Computed values

Task: estimate the r2SCAN+U result for Sr$_{2}$FeAlO$_{6}$ in No. 225.
Answer: maximum atomic magnetic moment μ$_{max}$ 2.70 μ_B, saturation magnetic polarisation J$_{s}$ 0.00 T, absolute DOS spin polarization at E$_{F}$ 0.00 % and energy change from FM to the most stable non-FM ordering -5 meV per magnetic atom

Task: estimate the DFT (r2SCAN) result for Li$_{3}$CaGa$_{2}$(001) in No. 12.
Answer: surface formation energy 0.62 J m⁻²